First-principles data

At the rev-vdW-DF2 level, the reaction CCN* → C2* + N* on Al/Co-terminated CoAl(110) shows a C–N distance in the transition state, breaking bond of 1.87 angstrom, a magnitude of the TS imaginary frequency with the slab atoms held fixed of 411 1/cm, a net charge on the adsorbate at the saddle point (Bader partitioning) of -2.55 e and a ΔZPE‡ (forward) of -0.07 eV.

At the PBEsol + defect scattering theory level, Ru on Mo's site in Mo3Al (Pm-3n) (remark: not checked against measurements) shows a Δρ0/c in the dilute limit of 12.6 μΩ cm per at.%.